formula, space group, theory, remark, energy relative to the composition-weighted average of RbAlS2 and RbAlSe2 in their Ama2 forms [meV atom⁻¹]
ordered RbAlSe1.5S0.5, #6, N12-SX, doubtful: it includes the strain energy of another functional's geometry, -1.806